Calculated properties

crystal; space group; case; experiment; theory; theoretical band-gap energy [eV]
orthorhombic germanium monoselenide; -; -; band gap 1.16 eV (orthorhombic); HSE06@PBE; 1.14
PbS2O5; No. 14; (001)-plane biaxial strain: +3%, cell clamped out of plane; -; HSE06@PBE; 4.97